When BeCuGaSe<sub>3</sub> (beryllium copper gallium selenide) (Cc) (-0.5% (001) biaxial strain) is calculated with r2SCAN meta-GGA, the strain energy is 0.530 meV atom⁻¹ and the mean in-plane stress (negative in compression) is -0.802 GPa.
We ran PET-OMAD-S (machine-learned potential) on the Ru-Rh compound RuRh<sub>8</sub> (I4/mmm) (-2% (001) biaxial strain) and found that its strain energy is 18.31 meV atom⁻¹ and its mean in-plane stress (negative in compression) is -11.46 GPa.
We ran PET-OMAD-S (machine-learned potential) on In2Sn7 (P-31m) (+1% biaxial strain in the (0001) plane) and found that its strain energy is 0.965 meV atom⁻¹ and its mean in-plane stress (negative in compression) is 0.582 GPa.
We ran r2SCAN meta-GGA on Ba<sub>2</sub>NiPtRu<sub>2</sub>Ge<sub>4</sub> (P-4m2) (+2.25% (001) biaxial strain) (remark: doubtful) and found that its strain energy is 8.545 meV atom⁻¹.
When MgZn<sub>2</sub>O<sub>3</sub> (magnesium zinc oxide) (I-4m2) (+1% (110) biaxial strain) is calculated with DFT-LDA, the strain energy is 0.708 meV atom⁻¹ and the mean in-plane stress (negative in compression) is 0.961 GPa.
When double perovskite MgLa<sub>2</sub>GeO<sub>6</sub> (-3% (0001) biaxial strain) is calculated with r2SCAN meta-GGA (remark: doubtful: two programs disagree under PBEsol), the strain energy is 25.96 meV atom⁻¹.
We ran MACE-MPA-0 (machine-learned potential) on the Ti-Cr compound Ti<sub>5</sub>Cr (Cmmm) (+4.5% [001]/[010] shear strain) and found that its strain energy is 3.528 meV atom⁻¹ and its shearing stress is 1.578 GPa.
When Mg<sub>2</sub>ZrPbO<sub>6</sub> (magnesium zirconium lead oxide) (R3) (+3% (0001) biaxial strain) is calculated with SCAN, the strain energy is 20.14 meV atom⁻¹ and the mean in-plane stress (negative in compression) is 9.119 GPa.
We ran GGA-PBEsol on the Co-Cu-Al compound CoCu<sub>6</sub>Al<sub>7</sub> (P2/m) (+1.5% (001) biaxial strain, out-of-plane dimension fixed) and found that its strain energy is 5.451 meV atom⁻¹ and its mean in-plane stress (negative in compression) is 4.396 GPa.
When C<sub>16</sub>H<sub>10</sub>HgN<sub>4</sub>S<sub>4</sub> (C2) (-0.8% (001) biaxial strain) is calculated with PET-OMAD-S+D3(BJ) (machine-learned potential), the strain energy is 0.104 meV atom⁻¹ and the mean in-plane stress (negative in compression) is -0.198 GPa.
When PdSiTe (Pca21) (+1% biaxial strain in the (100) plane) is calculated with r2SCAN meta-GGA, the strain energy is 2.625 meV atom⁻¹ and the mean in-plane stress (negative in compression) is 1.982 GPa.
We ran GAM on Ag4WO5 (I4/m) (+1% biaxial strain in the (001) plane) and found that its strain energy is 0.705 meV atom⁻¹ and its mean in-plane stress (negative in compression) is 0.900 GPa.
We ran r2SCAN meta-GGA on chalcopyrite CuGaS<sub>2</sub> (-2.4% (110) biaxial strain) and found that its strain energy is 11.47 meV atom⁻¹ and its mean in-plane stress (negative in compression) is -4.094 GPa.
When CdO (cadmium oxide) (Fm-3m) (uniaxial [001] strain of +1.5%) is calculated with DFT-LDA, the strain energy is 1.248 meV atom⁻¹ and the tension-positive uniaxial stress is 2.142 GPa.
When GaAl<sub>3</sub>P<sub>4</sub> (gallium aluminum phosphide) (Pmm2) (+1.5% (100) biaxial strain, out-of-plane dimension fixed) is calculated with SevenNet-0+D3(BJ) (machine-learned potential), the strain energy is 5.455 meV atom⁻¹ and the mean in-plane stress (negative in compression) is 2.799 GPa.
We ran r2SCAN+rVV10 on Te2Se (P63mc) (+3% uniaxial strain along [0001], other dimensions held) and found that its strain energy is 2.248 meV atom⁻¹ and its tension-positive uniaxial stress is 0.769 GPa.
We ran PET-OMat-S (machine-learned potential) on Y<sub>2</sub>HfO<sub>5</sub> (yttrium hafnium oxide) (Cmcm) (+2.4% (001) biaxial strain) and found that its strain energy is 15.49 meV atom⁻¹ and its mean in-plane stress (negative in compression) is 6.365 GPa.
We ran MACE-MPA-0+D3(BJ) (machine-learned potential) on orthorhombic BaSi<sub>2</sub> (+2.4% (100) biaxial strain) and found that its strain energy is 7.139 meV atom⁻¹ and its mean in-plane stress (negative in compression) is 1.629 GPa.
When Hf2MoWO10 (Pm) (+0.5% biaxial strain in the (001) plane) is calculated with r2SCAN meta-GGA, the strain energy is 0.604 meV atom⁻¹ and the mean in-plane stress (negative in compression) is 1.813 GPa.
We ran DFT-LDA on the Hf-Fe compound HfFe<sub>5</sub> (F-43m) (+1% (001) biaxial strain) and found that its strain energy is 2.116 meV atom⁻¹ and its mean in-plane stress (negative in compression) is 2.976 GPa.
When NbVF6 (I4/mmm) (+2% biaxial strain in the (110) plane) is calculated with MACE-MPA-0 (machine-learned potential), the strain energy is 8.602 meV atom⁻¹ and the mean in-plane stress (negative in compression) is 3.747 GPa.
When NaAgBaFeV<sub>2</sub>O<sub>8</sub> (P3m1) (+1% (0001) biaxial strain) is calculated with HSE06 hybrid DFT, the strain energy is 1.392 meV atom⁻¹ and the mean in-plane stress (negative in compression) is 1.762 GPa.
We ran r2SCAN meta-GGA on YScTaNbO<sub>8</sub> (P2) (uniaxial [100] strain of +3%) and found that its strain energy is 6.170 meV atom⁻¹ and its tension-positive uniaxial stress is 5.763 GPa.
When Pb<sub>4</sub>SSe<sub>2</sub>Te (F222) (+3% (110) biaxial strain, out-of-plane dimension fixed) is calculated with r2SCAN meta-GGA (remark: doubtful), the strain energy is 18.33 meV atom⁻¹.